Li in Fm-3m, (110) surface, 7.6 Å film / PBEsol / surface energy: 0.55 J/m^2
chalcopyrite BeSnP$_2$, (110) face, 9.5 Å film / PBEsol / surface energy: 1.01 J/m^2
α-PbO2-type GeO$_2$, (010) face, 8.1 Å film / SevenNet-0 (machine-learned potential) / surface energy: 1.15 J/m^2
PtNi$_3$Al$_4$ in #65, (100) face, 11.6 Å film / PBEsol / surface energy: 2.35 J/m^2
RhPt in #166, (10$\bar{1}$0) face, 6.3 Å film / PBE (remark: doubtful: it includes the strain energy of another functional's geometry) / surface energy: 1.94 J/m^2
layered perovskite KLaTiO$_4$, (100) face, 9.5 Å film / PET-MAD-S 1.6 (machine-learned potential) / surface energy: 0.92 J/m^2
CuAlTe2 in R-3m, (11-20) surface, 5.9 Å film / SevenNet-l3i5 (machine-learned potential) / surface energy: 0.51 J/m^2
Ba$_3$In$_2$O$_6$ in #139, (101) face, 12.4 Å film / vdW-DF2 (remark: doubtful: it includes the strain energy of another functional's geometry) / surface energy: 0.66 J/m^2
CuInO2 in P3m1, (11-20) surface, 6.9 Å film / MACE-MPA-0 (machine-learned potential) / surface energy: 0.54 J/m^2
AuGa in #62, (001) face, 9.4 Å film / PET-MAD-S 1.6 (machine-learned potential) / surface energy: 0.89 J/m^2
rocksalt HfN in #225, (001) face, 6.8 Å film / PW91 (remark: doubtful: it includes the strain energy of another functional's geometry) / surface energy: 1.44 J/m^2
RhAuPb$_4$ in #97, (100) face, 14.2 Å film / PET-OMAD-S (machine-learned potential) / surface energy: 0.46 J/m^2